Calculated properties

a single Si adatom on W(211) | RPBE (remark: not checked against measurements) | adsorption energy relative to the free atom (negative = bound) -5.723 eV
a single Nb adatom on monolayer h-BN | r²SCAN+rVV10 (remark: this method missed its lab check on metal adatoms) | adsorption energy relative to the free atom (negative = bound) -0.928 eV
a single Co adatom on TiN(111), with a full layer of NH in the places of the next N | r²SCAN+rVV10 (remark: this method missed its lab check on metal adatoms; the adatom is metastable, as it's lower once it enters or rearranges the surface; it has partly or wholly broken a bond of the surface; an idealized termination) | adsorption energy relative to the free atom (negative = bound) -3.208 eV
one adsorbed Al atom on a (110)-oriented Ta substrate compressed by 1.5% along both in-plane directions | GGA-PBEsol (remark: the same calculation in r2SCAN+rVV10 missed its lab check on metal adatoms) | adsorption energy relative to the free atom (negative = bound) -3.918 eV
F adatom on Mo(100) | GGA-PBEsol (remark: not checked against measurements) | adsorption energy relative to the free atom (negative = bound) -5.781 eV
single Mo adatom on the Al(111) surface whose outermost layer is one-quarter Pb | RPBE (remark: the same calculation in r2SCAN+rVV10 missed its lab check on metal adatoms; the adatom is metastable, as it's lower once it enters or rearranges the surface; functionals disagree on its spin; the added element's arrangement is assumed) | adsorption energy relative to the free atom (negative = bound) -3.375 eV
one adsorbed Ni atom on a (111)-oriented Rh substrate compressed by 1.5% along both in-plane directions | r²SCAN+rVV10 (remark: this method missed its lab check on metal adatoms; functionals disagree on its spin; the slab's magnetism may be an artefact) | adsorption energy relative to the free atom (negative = bound) -3.777 eV
isolated Ta adatom on fully H-terminated diamond(111), one H per top C atom | GGA-PBEsol (remark: the same calculation in r2SCAN+rVV10 missed its lab check on metal adatoms) | adsorption energy relative to the free atom (negative = bound) -0.243 eV